DFT results

## ScBiO3 in R3c
GW (G₀W₀@r²SCAN) results
theoretical Eg: 4.57 eV

## PbHgNpBr6 in P-31c
HSE06 hybrid DFT results
theoretical Eg: 1.13 eV

## C14H15N3 in P-1
HSE06 hybrid DFT results
theoretical Eg: 1.92 eV

## Ta7NdO19 in P-6c2
HSE06 hybrid DFT results
remark: 4f levels left out
theoretical Eg: 4.77 eV

## Zn2PtMg8 in C2/m
r2SCAN meta-GGA results
theoretical Eg: 0.00 eV

## HgCa2Cs3F9 in P-3m1
HSE06 hybrid DFT results
theoretical Eg: 5.79 eV

## La2GeO2S3 in Pnma
HSE06 hybrid DFT results
theoretical Eg: 3.50 eV

## LiAcOBr2 in P4/nmm
HSE06 hybrid DFT results
theoretical Eg: 5.29 eV

## V2CrO6 in P-1
HSE06 hybrid DFT results
theoretical Eg: 2.76 eV

## Ga12FeU4 in Im-3m
r2SCAN meta-GGA results
theoretical Eg: 0.00 eV

## HfZrAgAu in P4mm
r2SCAN meta-GGA results
theoretical Eg: 0.00 eV

## Na3EuBr6 in R3
HSE06 hybrid DFT results
theoretical Eg: 1.48 eV

## C11H20N2O4 in P-1
HSE06 hybrid DFT results
theoretical Eg: 5.95 eV

## BiCdSb in C2
HSE06 hybrid DFT results
theoretical Eg: 0.00 eV

## CsCu2TcBr8 in C2/m
r²SCAN+U+rVV10 results
theoretical Eg: 0.36 eV

## orthorhombic YLaO3
HSE06 hybrid DFT results
theoretical Eg: 6.31 eV

## Nb4Mg2K2O13 in C2/m
r2SCAN meta-GGA results
theoretical Eg: 3.44 eV

## MoSrF7 in P21
HSE06 hybrid DFT results
theoretical Eg: 2.21 eV

## Ni4MgSi2 in I4/mcm
r2SCAN meta-GGA results
theoretical Eg: 0.00 eV

## MoW3Te2Se6 in P-6m2
HSE06 hybrid DFT results
theoretical Eg: 0.88 eV

## TiFe2Ni in P4/mmm
HSE06 hybrid DFT results
theoretical Eg: 0.00 eV

## HfP2O7 in Pnnm
HSE06 hybrid DFT results
theoretical Eg: 6.79 eV

## YZr3F15 in C2/c
HSE06 hybrid DFT results
theoretical Eg: 8.13 eV

## Dion–Jacobson Ta3Ca2RbO10
GW (G₀W₀@r²SCAN) results
theoretical Eg: 4.30 eV